{"compound": "OH-terminated amorphous Al₂O₃ (7.2 OH nm⁻²)", "system": "reaction O-H* + MoCp2H2 → O-MoH2(C5H5)* + CpH (MoCp2H2 = bis(cyclopentadienyl)dihydridomolybdenum) at a full inhibitor layer of acetic acid (bound by AcOH + OH* → C2H3O2* + H2O; 5.4 per nm²), less one molecule per cell,, 1.11 nm² cell", "method": "r2SCAN+rVV10", "remark": "an unconfirmed saddle; one patch of a glass that a learned potential made; the reference layer relaxed to a lower form; the slab has a lower form", "TS bond length of the reacting H–C pair [Å]": 1.37, "TS bond length of the reacting Mo–O pair [Å]": 2.05, "TS bond length of the reacting O–H pair [Å]": 1.26, "shortest reacting Mo–C bond distance in the transition-state structure, of 5 [Å]": 2.74, "reacting Mo-C distance at the transition state, longest of 5 [Å]": 3.94}
{"compound": "tetragonal PbTiO3", "space_group": "P4mm", "system": "interstitial Cr", "method": "r2SCAN with HSE06 band edges", "remark": "a lower state may be missing", "zero-phonon line energy E_ZPL for capture of an electron by the defect with charge +3 [eV]": 2.14, "relaxation energy for electron capture in charge state +3 [eV]": 0.41, "mean phonon energy ħω for electron capture at q = +3 [meV]": 56, "lower-bound Huang-Rhys factor for capture of an electron by the defect with charge +3": 7.3, "classical barrier for electron capture by multiphonon emission at a center of charge +3 [eV]": 1.84, "emission bandwidth at room temperature for electron capture by a center of charge +3 [eV]": 0.40}
{"compound": "reaction Ti(N(CH3)2)N* + H* → TiN* + HN(CH3)2* on N/Ti-terminated TiN(100)", "method": "harmonic transition-state theory on RPBE//rev-vdW-DF2", "remark": "the saddle is only one stage's, and another may be higher; DFT didn't follow the whole path", "log10(kf/s⁻¹) at 200 °C, per site at unit coverages": 1.0, "log10(kf/s⁻¹) at 300 °C, per site at unit coverages": 3.2, "log10(kf/s⁻¹) at 400 °C, per site at unit coverages": 4.6, "log10 kb (s⁻¹ per site, unit coverages) at 300 °C": 8.7}
{"compound": "m-HfO₂", "system": "F-N pair (F_O–Nᵢ), in its lowest form at each charge", "method": "DD-r2SCAN", "remark": "not checked against measurements", "defect relaxation volume for q = 0 [Å³]": 7.1, "formation energy sensitivity to equibiaxial tensile strain in the (001) plane for the defect with charge 0, ∂E_form/∂ε [meV/%]": -8, "strain derivative of the defect formation energy under uniaxial tension along [100], charge state 0 [meV/%]": -45}
{"compound": "OH-terminated amorphous SiO₂ (4.1 OH nm⁻²)", "system": "reaction O-H* + PCl3 → O-PCl2* + HCl, 1.45 nm² cell, gas at 10 Pa", "method": "transition-state theory on ωB97M-V//r2SCAN+rVV10", "remark": "r2SCAN+rVV10 missed its lab check on sticking probabilities; one patch of a glass that a learned potential made; the slab has a lower form", "Arrhenius activation energy at 250 °C, relative to the adsorbed state [eV]": 1.60, "base-10 logarithm of the unimolecular rate constant from the adsorbed state in s⁻¹ at 250 °C": -3.1, "log10 of the reverse rate constant in s⁻¹ at 250 °C": -2.3, "log10 γ (γ = reaction probability per collision) at 250 °C": -13.7}
{"compound": "gaseous MgCl(NH2)", "system": "name: amidochloromagnesium", "method": "CCSD(T)//ωB97X-D3(BJ)", "remark": "not checked against measurements", "vertical ionization energy [eV]": 9.27, "adiabatic IP [eV]": 8.98, "EA_vert [eV]": 0.19, "electron affinity (adiabatic) [eV]": 0.62, "vertical detachment energy (VDE) of the anion [eV]": 1.32}
{"compound": "gaseous B(NMe2)2", "system": "name: bis(dimethylamido)boron", "method": "ωB97X-D3(BJ)", "zero-point energy correction [eV]": 4.621}
{"compound": "one Ne atom on free-standing graphene with a divacancy whose 4 rim atoms are replaced by O", "method": "RPBE-D3(0) on r2SCAN+rVV10 geometries", "remark": "r2SCAN+rVV10 missed its lab check on the few such cases measured", "adsorption energy at the physisorption minimum (negative for binding) [eV]": -0.036}
{"compound": "a-InGaZnO (In:Ga:Zn = 1:1:2)", "system": "Zn atom (bonded to 4 O; 3.57 Å from the defect) at interstitial H (charge -1; as a hydroxyl; nearest metals Zn at 2.4 Å, Zn at 2.5 Å, In at 2.7 Å, Zn at 2.8 Å and Zn at 3.3 Å)", "method": "LAK on r2SCAN geometries", "remark": "such values missed their lab check; a learned potential made the glass; metals trap two of the electrons, and in HSE06 such forms are almost never as stable as charge +1; includes a lasting rearrangement of the glass", "C_Q(⁶⁷Zn) [MHz]": 18.1}
{"compound": "alpha-GaN", "system": "Ti in an interstitial position (Tiᵢ), charge +2, spin 1, about C3v symmetry, nucleus: Ga with 4 N at 1.90 to 2.03 Å and 1 Ti at 2.65 Å, 2.65 Å from the atom with the most spin, mean of 3 alike", "method": "HSE06 hybrid DFT", "remark": "the isotropic part lacks core polarization", "⁶⁹Ga isotropic hyperfine coupling [MHz]": -20.3, "axial hyperfine coupling constant b of ⁶⁹Ga (with A∥ = a + 2b) [MHz]": -0.93}
{"compound": "B–F bond cleavage in [BF₃–F]⁻ via acid hydrolysis with aqueous H₃O⁺", "system": "3 further explicit waters, etchant at 1 mol/L, direct path with no adduct", "method": "ωB97M-V/SMD//B3LYP-D4", "remark": "this method missed its lab check", "Gibbs free energy of the reactant complex relative to the separated reactants at 25 °C [kJ/mol]": 24.7, "free-energy barrier from the separated reactants at 25 °C for forming B–O and breaking B–F with 2 H transfers [kJ/mol]": 119.3, "ΔGPC relative to isolated reactants (T = 25 °C) [kJ/mol]": 51.4}
{"compound": "organosilicate glass (SiCOH) with CH3/Si = 1/3 (Si₃₀C₁₀O₅₅H₃₀ model)", "system": "one N2 molecule, at one cell's lowest site, centred 2.81 Å from the nearest atom of the undisturbed glass, closest contact N to H 2.88 Å", "method": "r2SCAN+rVV10", "remark": "not checked against measurements; the glass is a bond-switching model", "dissolution energy (referenced to the free gas, negative if favorable) [eV]": -0.22, "zero-point energy correction to the solution energy [eV]": 0.02}